DFT results

crystal; case; theory; remark; result
low-density a-InGaZnO4 (ρ = 5.53 g/cm³); "Zn atom (neighbours O at 1.92, 1.96, 1.96 and 2.03 Å; nearest metal In at 2.91 Å), defect-free, quenched sample 2"; r²SCAN; "not checked against measurements; a learned potential made the glass"; initial-state Zn 1s binding-energy shift (relative to its element's mean in the defect-free film) 0.04 eV
amorphous In-Ga-Zn oxide (In:Ga:Zn = 1:3:6); "Zn atom (bonded to 3 O; to 4 O without the defect; 3.45 Å from the defect) at interstitial H (charge -1; as a hydroxyl; nearest metals Zn at 2.4 Å, Zn at 2.4 Å, In at 2.6 Å, Zn at 2.7 Å and Zn at 2.7 Å)"; r²SCAN; "not checked against measurements; a learned potential made the glass; metals trap two of the electrons, and in HSE06 such forms are almost never as stable as charge +1; without the cell's charged background, about 0.2 eV higher per unit of positive charge; with the core hole its sign may differ"; "initial-state Zn 1s binding-energy shift (relative to its element's mean in the defect-free film) 0.81 eV; initial-state Zn 1s binding-energy shift (relative to the same atom without the defect) 0.05 eV"
amorphous In-Ga-Zn oxide (In:Ga:Zn = 1:2:1); "Zn atom (bonded to 4 O; 3.69 Å from the defect) at an O vacancy (charge +2; the missing O was bonded to 2 Ga and 1 Zn; nearest metals Zn at 2.2 Å, Ga at 2.3 Å, Ga at 2.3 Å, Ga at 3.0 Å and Ga at 3.2 Å)"; r²SCAN; "not checked against measurements; a learned potential made the glass; without the cell's charged background, about 0.2 eV higher per unit of positive charge; with the core hole its sign may differ"; "initial-state Zn 1s binding-energy shift (relative to its element's mean in the defect-free film) -0.14 eV; initial-state Zn 1s binding-energy shift (relative to the same atom without the defect) 0.05 eV"
amorphous indium zinc oxide with an atomic In:Zn ratio of 1:3; "Zn atom (bonded to 4 O; 3.79 Å from the defect) at an O vacancy holding one H (charge -1; as H on metal; the missing O was bonded to 1 In and 3 Zn; nearest metals Zn at 2.0 Å, Zn at 2.1 Å, Zn at 2.4 Å, In at 2.5 Å and Zn at 3.1 Å)"; r²SCAN; "not checked against measurements; a learned potential made the glass; it may ionize in a larger cell; metals trap two of the electrons, and in HSE06 such forms are almost never as stable as charge +1; includes a lasting rearrangement of the glass; without the cell's charged background, about 0.2 eV higher per unit of positive charge; with the core hole its sign may differ"; "initial-state Zn 1s binding-energy shift (relative to its element's mean in the defect-free film) -0.03 eV; initial-state Zn 1s binding-energy shift (relative to the same atom without the defect) 0.12 eV"
amorphous indium gallium zinc oxide with an atomic ratio of In:Ga:Zn = 5:1:3; "Zn atom (bonded to 4 O; 3.87 Å from the defect) at an O vacancy holding two H (charge 0; as two H on metals; the missing O was bonded to 2 In and 1 Zn; nearest metals In at 2.1 Å, In at 2.1 Å, Zn at 2.2 Å, In at 3.2 Å and Zn at 3.2 Å)"; r²SCAN; "not checked against measurements; a learned potential made the glass; with the core hole its sign may differ"; "initial-state Zn 1s binding-energy shift (relative to its element's mean in the defect-free film) 0.25 eV; initial-state Zn 1s binding-energy shift (relative to the same atom without the defect) 0.01 eV"
amorphous indium gallium zinc oxide with an atomic ratio of In:Ga:Zn = 3:1:1; "Zn atom (bonded to 4 O; 2.78 Å from the defect) (the higher in shift of 2 such) at an O vacancy holding two H (charge 0; as two H on metals; the missing O was bonded to 1 In and 3 Zn; nearest metals Zn at 1.9 Å, Zn at 2.1 Å, In at 2.1 Å, Zn at 2.8 Å and Zn at 3.3 Å)"; r²SCAN; "not checked against measurements; a learned potential made the glass; with the core hole its sign may differ"; "initial-state Zn 1s binding-energy shift (relative to its element's mean in the defect-free film) 0.27 eV; initial-state Zn 1s binding-energy shift (relative to the same atom without the defect) 0.13 eV"